Formula	Symmetry	System	Functional	Remark	γ_surf [J/m^2]
Pt2NiCuAl6	P3m1	(11-20) face, film 8.3 angstroms in thickness	HISS	doubtful: it includes the strain energy of another functional's geometry	1.62
Rh4Pt5Zn	P4/mmm	(101) face, film 8.1 angstroms in thickness	HSE06	doubtful: it includes the strain energy of another functional's geometry	2.15
wurtzite aluminium arsenide	-	(11-20) face, film 14.0 angstroms in thickness	r²SCAN	-	0.79
BeZn3Te4	I-42m	(100) face, film 6.0 angstroms in thickness	HISS	doubtful: it includes the strain energy of another functional's geometry	0.89
Sr2TeH2	I4/mmm	(100) surface, 8.2 Å film	PET-OMAD-S+D3(BJ) (machine-learned potential)	-	1.13
Mg7Sn	I4/mmm	(100) face, film 11.2 angstroms in thickness	MACE-MPA-0 (machine-learned potential)	-	0.63
L1₂-ordered Pd3Ag	-	(111) face, film 6.8 angstroms in thickness	SevenNet-0 (machine-learned potential)	-	1.24
TiRh5Ga4	P4/mmm	(110) face, film 4.2 angstroms in thickness	PBEsol	-	1.81
RuRh2Pt	I-4m2	(100) face, film 9.5 angstroms in thickness	HSE03	doubtful: it includes the strain energy of another functional's geometry	2.72
Mg5Pd	P4/mmm	(110) surface, 9.1 Å film	r²SCAN	-	0.89
LaIrAuGa2	P4/nmm	(100) face, film 8.6 angstroms in thickness	MACE-MPA-0 (machine-learned potential)	-	0.88
Co3Pt4Cu	P4/mmm	(110) face, film 5.7 angstroms in thickness	PBEsol	-	2.52
TiVSn	I4/mmm	(001) face, film 14.3 angstroms in thickness	HSE06	doubtful: it includes the strain energy of another functional's geometry	0.95
ScAl5N6	P31m	(10-10) face, film 14.3 angstroms in thickness	MACE-MPA-0 (machine-learned potential)	-	2.07
V3Ru4Zn	R-3m	(11-20) face, film 6.3 angstroms in thickness	PET-OMat-S (machine-learned potential)	-	2.37
Pd3AuBi6Sb2	R-3	(0001) face, film 7.9 angstroms in thickness	HSE06	doubtful: it includes the strain energy of another functional's geometry	0.34